DFT results

gaseous InCl2 by ωB97M-V//PBE0-D3(BJ) -> spin multiplicity 2S+1 of the electronic ground state 2
gaseous Fe(PF3)4 by ωB97M-V//PBE0-D3(BJ) -> spin multiplicity 2S+1 of the electronic ground state 3